Computed values

r2SCAN + SOC run on D022 TaPd3 (I4/mmm), r2SCAN structure finished: specific Sharvin conductance, (001) plane = 0.430 ×10¹⁵ S/m², specific Sharvin conductance, (100) plane = 0.497 ×10¹⁵ S/m², specific Sharvin conductance, (110) plane = 0.538 ×10¹⁵ S/m², specific Sharvin conductance, (101) plane = 0.483 ×10¹⁵ S/m², specific Sharvin conductance, (111) plane = 0.525 ×10¹⁵ S/m²
r2SCAN + SOC run on LiLaBi2 (P4/nmm), r2SCAN structure (remark: without dispersion, so weakly bound layers or chains may lie too far apart) finished: specific Sharvin conductance, (001) plane = 0.0499 ×10¹⁵ S/m², specific Sharvin conductance, (100) plane = 0.204 ×10¹⁵ S/m², specific Sharvin conductance, (110) plane = 0.176 ×10¹⁵ S/m², specific Sharvin conductance, (101) plane = 0.190 ×10¹⁵ S/m², specific Sharvin conductance, (111) plane = 0.170 ×10¹⁵ S/m²
PBEsol run on CsCl-type RhTi (remark: not checked against measurements; the lattice has imaginary phonons at 295 K in one or more functionals) finished: specific Sharvin conductance, (001) plane = 1.42 ×10¹⁵ S/m², specific Sharvin conductance, (110) plane = 1.43 ×10¹⁵ S/m², specific Sharvin conductance, (111) plane = 1.44 ×10¹⁵ S/m², direction-averaged specific Sharvin conductance = 1.43 ×10¹⁵ S/m²
r2SCAN + SOC run on LaI (P63/mmc), r2SCAN structure (remark: the structure isn't fully relaxed; without dispersion, so weakly bound layers or chains may lie too far apart) finished: specific Sharvin conductance, (0001) plane = 0.106 ×10¹⁵ S/m², specific Sharvin conductance, (10-10) plane = 0.250 ×10¹⁵ S/m², specific Sharvin conductance, (11-20) plane = 0.255 ×10¹⁵ S/m², specific Sharvin conductance, (10-11) plane = 0.239 ×10¹⁵ S/m²